Ru(11-20)–α-In2Se3 monolayer (octahedral In down) interface by r2SCAN+rVV10 with HSE06 band edges (remark: the sheet didn't stay whole; this method failed a lab check: a barrier's change between two contacts, against spectra) => ΦBn -0.125 eV, ΦBp 1.663 eV